Calculated properties

When the reaction Co(C5H5)(CO)* → Co(C5H5)* + CO* (further dissociation; following CoCp(CO)2 → Co(C5H5)(CO)* + CO*; the grafted Co is bonded to four Co of the surface) on unpassivated Co(0001) surface (0.84 nm² cell) is calculated with r2SCAN+rVV10, the Bader charge of the reacting Co atom at the transition state is 0.47 e and the Bader charge of the reacting C atom at the transition state is 0.73 e.